Our DFT code (LDA) predicts that the Al–ZnS–GaP(110) heterostructure with 3 atomic planes of ZnS has an n-type barrier height φBn of 1.84 eV, a log₁₀ of the areal density of midgap states of 12.68 per eV and cm² and a work per unit area to separate the interface into two free surfaces of 1.59 J m-2.

VASP (PBE) gives the type-B CoSi2/Si interface with 1/3 ML P in plane 2 and a doping concentration of 3 × 10²⁰ cm⁻³ an n-type barrier height φBn of 0.0912 eV, a depth of the Fermi level EF inside the slab's energy bands of 0.00 eV and a log10 of the p-type specific contact resistivity of -8.55 Ω cm².

Our DFT code (r2SCAN) gives the Ir–AlP–GaP(110) heterostructure with 2 atomic planes of AlP an n-type barrier height φBn of 1.45 eV.

Our DFT code (LDA) predicts that Ir/Si(2 ML)/GaP(110) has an n-type barrier height φBn of 1.58 eV, a log₁₀ of the areal density of midgap states of 13.55 per eV and cm² and a work per unit area to separate the interface into two free surfaces of 3.08 J m-2.

Our DFT code (PBE) predicts that NiSi2 on Si, type B, 1/3 B in plane 2, doped to 2.5 × 10²⁰ cm⁻³ has an n-type barrier height φBn of 0.726 eV, a work per unit area to separate the interface into two free surfaces of 2.21 J m-2, a depth of the Fermi level EF inside the slab's energy bands of 0.15 eV and a log10 of the p-type specific contact resistivity of -9.23 Ω cm².

Our DFT code (LDA) gives the Zr-first Sc3Si5/Si interface with 1/3 Al in plane 1 and a doping concentration of 3 × 10²⁰ cm⁻³ an n-type barrier height φBn of 0.0294 eV, a work per unit area to separate the interface into two free surfaces of 2.83 J m-2, a depth of the Fermi level EF inside the slab's energy bands of 0.00 eV and a log10 of the p-type specific contact resistivity of -8.62 Ω cm².

Our DFT code (PBE) predicts that Pt on Si(110) has an n-type barrier height φBn of 0.703 eV, a log₁₀ of the areal density of midgap states of 14.72 per eV and cm² and a work per unit area to separate the interface into two free surfaces of 5.77 J m-2. In the lab, Pt on Si shows a Schottky barrier for electrons of 0.9 eV (300 K).

Our DFT code (r2SCAN) gives the Ag–ZnS–GaP(110) heterostructure with 3 atomic planes of ZnS an n-type barrier height φBn of 1.53 eV.